First-principles data

[r2SCAN on r2SCAN+rVV10 geometries] 2H-MoS2:F (P63/mmc, 6.25% S-site substitution, [F] = 2.3×10²¹ cm⁻³), bulk vdW solid, neutral dopant array, undoped-host lattice parameters from r2SCAN+rVV10, site point group m, SOC off (remark: not checked against measurements; another form is close in energy, and other methods may prefer it): percentage contribution of fluorine to the conduction band minimum (CBM) = 1.8 %, conduction band edge spin splitting (minority minus majority) = -0.017 eV